Computed values

When an In atom (bonded to 6 O; 2.80 Å from the defect) at interstitial H (charge -1; as a hydroxyl; nearest metals In at 2.6 Å, In at 2.7 Å, Ga at 2.7 Å, In at 2.8 Å and In at 3.0 Å) in amorphous In-Ga-Zn oxide (In:Ga:Zn = 2:1:2) is calculated with r2SCAN (remark: such values missed their lab check, which had only other elements; a learned potential made the glass; it may ionize in a larger cell; metals trap two of the electrons, and in HSE06 such forms are almost never as stable as charge +1; includes a lasting rearrangement of the glass), the nuclear quadrupole interaction constant C_Q(¹¹⁵In) is -314 MHz and the EFG tensor asymmetry is 0.33. We ran LAK on r²SCAN geometries on an In atom (bonded to 5 O and 1 H; to 5 O without the defect; 2.05 Å from the defect) at an O vacancy holding one H (charge +1; as H on metal; the missing O was bonded to 2 In and 2 Zn; nearest metals In at 1.8 Å, In at 2.1 Å, Zn at 2.4 Å, Zn at 2.7 Å and Zn at 2.9 Å) in amorphous multicomponent oxide with In, Ga and Zn cations in a mole ratio of 5:1:6 (remark: such values missed their lab check, which had only other elements; a learned potential made the glass; includes a lasting rearrangement of the glass) and found that its nuclear quadrupole interaction constant C_Q(¹¹⁵In) is 188 MHz. When an In atom (bonded to 5 O at 2.15 to 2.22 Å) in amorphous multicomponent oxide with In, Ga and Zn cations in a mole ratio of 1:2:1 (defect-free, quenched sample 7) is calculated with HSE06 on r²SCAN geometries (remark: such values missed their lab check, which had only other elements; a learned potential made the glass), the nuclear quadrupole interaction constant C_Q(¹¹⁵In) is -170 MHz. When an In atom (bonded to 5 O and 1 H; to 6 O without the defect; 1.92 Å from the defect) at an O vacancy holding two H (charge 0; as two H on metals; the missing O was bonded to 4 In; nearest metals In at 2.2 Å, In at 2.2 Å, In at 2.2 Å, In at 2.4 Å and In at 3.7 Å) in amorphous In-Ga mixed oxide with a molar In-to-Ga ratio of 3:1 is calculated with r2SCAN (remark: such values missed their lab check, which had only other elements; a learned potential made the glass; the sign means little, as η is near 1), the nuclear quadrupole interaction constant C_Q(¹¹⁵In) is -195 MHz and the EFG tensor asymmetry is 0.93. When an In atom (bonded to 6 O at 2.08 to 2.52 Å) in amorphous multicomponent oxide with In, Ga and Zn cations in a mole ratio of 3:1:1 (defect-free, quenched sample 8) is calculated with r2SCAN (remark: such values missed their lab check, which had only other elements; a learned potential made the glass), the nuclear quadrupole interaction constant C_Q(¹¹⁵In) is 209 MHz and the EFG tensor asymmetry is 0.32. We ran HSE06 on r²SCAN geometries on an In atom (bonded to 6 O at 2.11 to 2.63 Å) in amorphous In-Ga-Zn oxide (In:Ga:Zn = 4:1:1) (defect-free, quenched sample 5) (remark: such values missed their lab check, which had only other elements; a learned potential made the glass) and found that its nuclear quadrupole interaction constant C_Q(¹¹⁵In) is 210 MHz. We ran r2SCAN on an In atom (bonded to 6 O at 2.09 to 2.33 Å) in amorphous multicomponent oxide with In, Ga and Zn cations in a mole ratio of 1:4:1 (defect-free, quenched sample 5) (remark: such values missed their lab check, which had only other elements; a learned potential made the glass; the sign means little, as η is near 1) and found that its nuclear quadrupole interaction constant C_Q(¹¹⁵In) is -162 MHz and its EFG tensor asymmetry is 0.91. When an In atom (bonded to 5 O; 2.52 Å from the defect) at an O vacancy holding two H (charge +2; as one H on metal and a hydroxyl; the missing O was bonded to 2 In and 1 Zn; nearest metals Zn at 1.8 Å, In at 2.2 Å, In at 2.5 Å, In at 3.4 Å and In at 3.4 Å) in amorphous In-Zn oxide (In:Zn = 5:1) is calculated with HSE06 on r²SCAN geometries (remark: such values missed their lab check, which had only other elements; a learned potential made the glass), the nuclear quadrupole interaction constant C_Q(¹¹⁵In) is -275 MHz.